Simulation summary

We ran HSE on the Ta_i defect in aluminium antimonide (AlSb) and found that its distance from the Ta atom to its nearest neighbour, Al (charge +2) is 2.79 Å, its distance from the Ta atom to its nearest neighbour, Al (charge +1) is 2.65 Å and its distance from the Ta atom to its nearest neighbour, Al (charge 0) is 2.63 Å.